* atomic P on the TiN(100) surface, 1.4 P atoms/nm², most stable site: RPBE on rescaled rev-vdW-DF2 geometries (remark: the same calculation in rev-vdW-DF2 missed its lab check on pure metals) adsorption energy (P taken from gaseous PH3 minus 3/2 H2, negative if exothermic) 0.27 eV
* polar orthorhombic hafnium(IV) oxide [Pca21], In incorporated on the Hf sublattice (In_Hf), μ_tot(q = +1) = 2 μB, μ_tot(q = 0) = 1 μB: DFT-HSE06 (remark: the same atoms are lower as another defect; the host itself traps this carrier about as well) transition level above valence band (+1/0) 0.47 eV, transition level below conduction band (+1/0) 5.61 eV
* Mo(acac)2* → Mo(CH3C(O)CHC(CH2)O)(acac)* + H* on Mo(111), acac: acetylacetonate: RPBE//rev-vdW-DF2 (remark: this method puts whole depositions too far uphill) reaction energy (each species adsorbed separately) -0.17 eV
* pristine monoclinic ZrO2(-111), surface Zr atom (bonded to 6 O, and to N of the adsorbate; 0.9 Å below the adsorbate-free surface's top heavy atom; one of 2 alike) beside intact adsorbed SiH(NMe2)3, surface coverage 0.75 nm⁻²: r²SCAN ΔSCF on r²SCAN+rVV10 geometries (remark: its lab check passed, but had no case like this; its calibration, in a metal, may not carry over; less sure, as electrons probably drifted into a level that the hole pulls down; less sure for a transition metal in a compound) core-level Zr 3d5/2 binding energy (from the vacuum level of the adsorbate-free surface, calibrated to one measured line) 186.47 eV
* the reaction H2O* → OH* + H* on Rh(211) precovered with 1.7 hfac per nm², 1.78 nm² cell, hfac: hexafluoroacetylacetonate: harmonic transition-state theory on r²SCAN+rVV10//rev-vdW-DF2 (remark: the same calculation in rev-vdW-DF2 missed its lab check on clean surfaces' barriers; the layer rearranges into a lower form than its reference; the layer has a lower arrangement that the search missed; counts from the reactant's rearranged layer; the search may have missed a lower arrangement of the layer; the slab's lower magnetic state isn't used) log10 of the forward rate constant in s⁻¹ (200 °C) 2.7, log10 of the forward rate constant in s⁻¹ (300 °C) 4.5, log10 of the forward rate constant in s⁻¹ (400 °C) 5.8
* Si(100)-(2×1), with one OH and one H on each dimer, and every OH on the same side of the row, O atom (in a molecule with no bond to the surface; bonded to H and S; donating an H bond to O) of intact adsorbed MeSO3H, coverage 0.85 per nm²: PBEsol ΔSCF on r²SCAN+rVV10 geometries (remark: not checked against measurements; the surface is metastable, as it has a lower form; at best metastable, as a reacted form is lower) core-level O 1s binding-energy shift (relative to O bonded to H and S in gaseous MeSO3H) -2.16 eV
* W(110), with half a layer of O in threefold hollows (2×1), recoil ejection of O from the surface, kick 50° from the outward normal at a random open azimuth to the O atom, which has 3 O-W bonds to the surface and is outermost, 1.13 nm² cell at 0 K: DFT-r2SCAN (remark: this method missed its lab check on differences between elements' cohesive energies) frozen-atom removal energy (to take neutral O far away with every atom frozen) 7.39 eV
* a-Ga-Zn-O (cation ratio Ga:Zn = 1:2), Zn atom (bonded to 4 O; 3.32 Å from the defect) at an O vacancy holding one H (charge -1; as H on metal; the missing O was bonded to 1 Ga and 2 Zn; nearest metals Zn at 1.4 Å, Ga at 1.6 Å, Zn at 2.3 Å, Zn at 3.2 Å and Zn at 3.3 Å): LAK on r²SCAN geometries (remark: such values missed their lab check; a learned potential made the glass; metals trap two of the electrons, and in HSE06 such forms are almost never as stable as charge +1; the sign means little, as η is near 1) quadrupole coupling C_Q of ⁶⁷Zn -18.4 MHz
* hydroxylated α-cristobalite SiO2(101) (single silanols, 4.9 OH/nm²), band of the C-H stretch of CH bonded to two C and Hf (mixed with the O-H stretch of hydrogen-bonded OH bonded to Si; 11 modes per cell) at the reacting site after the step O-Hf(C5H5)2Cl* + H2O → O-Hf(C5H5)2(OH)* + HCl (earlier: HfCp2Cl2 binds at O-H and loses Cl as HCl), simulation cell of 1.6 nm²: DFT-PBEsol (remark: not checked against measurements; another conformer than in r2SCAN+rVV10; the product may have lower forms) infrared intensity (per cell, field normal to the surface) 330 km/mol
* a-In-Ga-O (cation ratio In:Ga = 1:5), O atom (bonded to 3 Ga at 1.88 to 1.91 Å) (the lower in coupling of 2 such), defect-free, melt-quenched sample 5: HSE06 on r²SCAN geometries (remark: such values missed their lab check; a learned potential made the glass) quadrupole coupling C_Q of ¹⁷O 6.03 MHz
* 4H-carborundum [P63mc], Sc–vacancy defect pair (Sc_Si–V_Si), Si h site and Si k site, spin polarization 2 μB at q=-1, 3 μB at q=-2, metastable atomic arrangement at q=-1: DD-r²SCAN (remark: the same atoms are lower as another defect; may be a broken-symmetry spin state; the spin is unsure; the pair isn't bound at some charges; such barriers missed their lab check, and real ones can be far lower) classical capture barrier from the configuration-coordinate curves (electron capture at charge -1) 2.08 eV, Marcus capture barrier (electron capture at charge -1) 2.03 eV
* borosilicate glass (BSG) with 4 B atoms per 15 Si atoms (Si30B8O72 cell), reaction Si-O + NH3 → Si-NH2 + H-O of one molecule with one Si-O bond, a single typical 1.61 Å bond between the attacked Si (bound to 4 O) and the leaving O (bound to 2 Si, bond angle 148°): r²SCAN+rVV10 (remark: barely checked against measurements; the glass is a bond-switching model; probably about 0.2 eV too low, to judge by coupled cluster on molecules) transition-state energy (relative to the free gas and the empty glass) 1.41 eV, activation barrier (from the molecule's lowest state beside the bond) 1.85 eV
* theta-TaN(0001) terminated by Ta, ordered monolayer of the thiol C18H38S (R-SH → RS* + ½ H2, R = octadecyl), molecules packed at 4.48 per nm², 1 to a cell: rev-vdW-DF2 (remark: this kind of calculation missed its lab check; such changes were mostly too negative) change in work function on coating -1.96 eV
* alpha-aluminum(III) oxide, Hf–H defect pair (Hf_Al–H_i), μ_tot(q = 0) = 0 μB, μ_tot(q = -1) = 1 μB: HSE06 + one-dimensional multiphonon theory (remark: such values missed their lab check badly, and real capture can be far faster) direct multiphonon capture cross-section at 300 K (electron capture at charge 0) 8.9e-17 cm², direct multiphonon capture cross-section at 150 K (electron capture at charge 0) 1.2e-16 cm², direct multiphonon capture cross-section at 450 K (electron capture at charge 0) 8.1e-17 cm², direct multiphonon capture coefficient at 300 K (electron capture at charge 0) 1.7e-09 cm³/s, activation energy of the capture cross-section near 300 K (electron capture at charge 0) -0.01 eV
* the reaction Ru(CH2CHCHCH2)(CO)3* → Ru(CH2CHCHCH)(CO)3* + H* on Ru(0001) precovered with 10.1 H per nm², 1.59 nm² cell: harmonic transition-state theory on r²SCAN+rVV10//rev-vdW-DF2 (remark: the same calculation in rev-vdW-DF2 missed its lab check on clean surfaces' barriers; the search may have missed a lower arrangement of the layer; may be too fast, as any rise to the separated fragments isn't counted) log10 of the reaction probability per collision from the gas (300 °C, if the layer doesn't block it) 0.0
* additional rhodium atom in the amorphous La2O3 matrix, for q = +2, averaged over cells with only the lowest-energy site of each counted: DFT-r2SCAN (remark: this method missed its lab check; a learned potential made the glass) distance from Rh to its nearest atom 1.98 Å
* the reaction H2O* + Cl* → HCl* + OH* on Al/Cu-terminated θ-CuAl2(101): harmonic transition-state theory on optB88-vdW//rev-vdW-DF2 (remark: the same calculation in rev-vdW-DF2 missed its lab check on barriers) log10 of the forward rate constant in s⁻¹ (200 °C, per site at unit coverages) 7.7, log10 of the forward rate constant in s⁻¹ (300 °C, per site at unit coverages) 8.6, log10 of the forward rate constant in s⁻¹ (400 °C, per site at unit coverages) 9.2, log10 of the backward rate constant in s⁻¹ (300 °C, per site at unit coverages) 12.1
* surface reaction Ir(CH2CHCH2)3_ads → Ir(CH2CHCH2)2(CH2CCH2)_ads + H_ads on Ir(111) with 5.0 × 10¹⁴ cm⁻² of preadsorbed CH3C, A = 1.61 nm²: harmonic transition-state theory on rev-vdW-DF2 (remark: this method missed its lab check on clean surfaces' barriers; the barrier may be too low, as DFT didn't follow the whole path; any barrier to entering the layer is left out) log10 of the reaction probability per collision from the gas (300 °C, if the layer doesn't block it) -1.8
* In-Ga-Zn oxide (amorphous, 5:1:6 metal atomic ratio), O atom (bonded to 1 In, 1 Ga and 2 Zn; 2.90 Å from the defect) at interstitial H (charge -1; as H on metal; nearest metals In at 1.8 Å, Ga at 2.2 Å, Zn at 2.6 Å, Zn at 2.7 Å and Ga at 2.9 Å): HSE06 on r²SCAN geometries (remark: such values missed their lab check; a learned potential made the glass; usually not the lowest form at this charge) quadrupole coupling C_Q of ¹⁷O -1.90 MHz
* β-trisilicon tetranitride, Al–Si defect pair (Al_Si–Si_N), 3-fold Si-coordinated N site, mean distance 1.73 Å, total magnetic moment 1 μB for q = +3 and 0 μB for q = +2, metastable configuration for q = +2: DFT-r2SCAN (remark: one charge is never the lowest (negative U); such energies were too low in their lab check) vertical emission energy if radiative (electron capture at charge +3) 3.74 eV, vertical photoionization energy (hole release from charge +3) 1.25 eV
* sublimation Ag2(thd)2(PEt3)2(s) → Ag2(thd)2(PEt3)2(g), molecular solid, P-1, 2 f.u. per primitive cell: rev-vdW-DF2 (remark: this method missed its lab check on differences between like compounds; this functional's sublimation energies depend on the pseudopotentials) sublimation enthalpy at 298 K 201.4 kJ/mol
* gas-phase dissociative ionization e⁻ + MoO2H(iPr-amd) → MoO2H + iPr-amd⁺ (rearranged) + 2 e⁻, iPr-amd: N,N'-diisopropylacetamidinato: r²SCAN-D4//ωB97X-D3(BJ) (remark: not checked against measurements) thermochemical threshold energy at 0 K 10.19 eV
* beta-Ga2O3 [C2/m], S on O's site next to a vacancy of O, charge +1, spin 1/2, on the O site with 3 Ga at a mean 1.91 Å and the O site with 3 Ga at a mean 1.91 Å, about C1 symmetry, nucleus: S with 3 Ga at 2.19 to 2.37 Å, part of the defect, 2.78 Å from the atom with the most spin: PBEsol on HSE06 geometries (remark: this charge is never the stable one) quadrupole coupling eQVzz/h of ³³S 6.54 MHz, net spin on the atom (in its Voronoi cell) 0.077 electrons
* tetragonal P42/nmc Hf0.5Zr0.5O2 with C occupying 3.12% of anion sites and compensating V_O on 3.12% of O sites, zero external stress, random alloy modelled by one Hf16Zr16C2O60 SQS: r²SCAN+rVV10 mean Born effective charge of Hf 5.29 e, mean Born effective charge of Zr 5.32 e, mean Born effective charge of O -2.71 e, mean Born effective charge of C -3.53 e
* reaction SiHCl3* → SiCl3* + H* on Si-terminated MnP-type RhSi(011) (axes b < a < c) precovered with 3.8 PF3 per nm², A = 1.58 nm²: rev-vdW-DF2 Si-H distance in the transition state (breaking bond) 1.61 Å, magnitude of the transition state's imaginary frequency (rigid slab) 76 cm-1, net Bader charge on the adsorbate in the transition state 0.00 e, zero-point correction to the forward barrier -0.04 eV
* hafnium zirconate [Pc], Y–vacancy defect pair (Y_Zr–V_O), at an O site coordinated by 1 Hf and 2 Zr (mean distance 2.11 Å), magnetic moment 0 μB in charge state +1 and 1 μB in charge state 0: HISS (remark: the host also self-traps holes; such barriers missed their lab check, and real ones can be far lower) Marcus capture barrier (hole capture at charge 0) 2.09 eV
* unterminated amorphous InGaZnO4, one impact of a neutral 35 eV Ar atom, perpendicular incidence, impact site 0.1 Å from the centre of the largest hollow among the top atoms, path missing O (1.8 Å below the top) by 1.13 Å and Zn (2.4 Å below the top) by 1.83 Å, slab temperature 0 K: r²SCAN molecular dynamics (remark: not checked against measurements; one trajectory, not a mean; a learned potential made the glass) kinetic energy of the reflected Ar 1.57 eV, share of its energy that the reflected Ar keeps 4.5 %, exit angle of the reflected Ar (from the normal) 17 degrees, scattering angle of the reflected Ar (from its incident direction) 163 degrees
* In-Ga-Zn oxide (amorphous, 4:1:1 metal atomic ratio), O atom (of a hydroxyl; neighbours Zn at 2.06 Å (which has 4 O), Zn at 2.15 Å (4 O), In at 2.25 Å (6 O); H at 0.973 Å; 0.97 Å from the defect) at interstitial H (charge +1; as a hydroxyl; nearest metals Zn at 2.4 Å, Zn at 2.5 Å, In at 2.6 Å, Ga at 2.6 Å and Ga at 2.8 Å): LAK on r²SCAN geometries (remark: such values missed their lab check; a learned potential made the glass) quadrupole coupling C_Q of ¹⁷O -5.99 MHz, field-gradient asymmetry η 0.11
* clean (111) surface of copper, Si atom (bonded to 3 H and N, and to 2 Cu of the surface) of intact adsorbed SiH3(NEt2), surface coverage 1.14 nm⁻²: RPBE ΔSCF on r²SCAN+rVV10 geometries (remark: its lab check passed, but had no case like this) core-level Si 2p3/2 binding energy (from the Fermi level, calibrated to one measured line) 100.59 eV
* hydroxylated bixbyite In2O3(111), with 3.4 bridging OH per nm², band of the antisymmetric Si-C stretch of CH3 bonded to Si (mixed with the rock of CH3 bonded to Si; one mode per cell) at the reacting site after the step O-H* + SiMe3(NMe2) → O-SiMe3* + HNMe2, 1.8 nm² cell: r²SCAN+rVV10 (remark: not checked against measurements; noisy force constants; the product may have lower forms) infrared intensity (per cell, field normal to the surface) 0.0 km/mol
* bare MgO(100), F atom (in C5HF6O2; bonded to C; one of 6 alike) of reacted hexafluoroacetylacetone (enol) (split into C5HF6O2 (on Mg) and H (on O)), coverage 0.71 per nm²: r²SCAN ΔSCF on r²SCAN+rVV10 geometries (remark: not checked against measurements; other products may be lower) core-level F 1s binding-energy shift (relative to F bonded to C in gaseous Hhfac, a mean over 6 such atoms) -1.46 eV, initial-state part of the F 1s shift (relative to F bonded to C in gaseous Hhfac, a mean over 6 such atoms) -0.33 eV, final-state (screening) part of the F 1s shift (relative to F bonded to C in gaseous Hhfac, a mean over 6 such atoms) -1.13 eV
* nickel disilicide [Fm-3m], Rh diffusion via vacancies, occupying the Ni lattice site, associated with a missing Ni atom: PBEsol on r²SCAN geometries (remark: the same calculation in r2SCAN missed its lab check; an upper bound) activation energy of diffusion at a fixed vacancy concentration 3.79 eV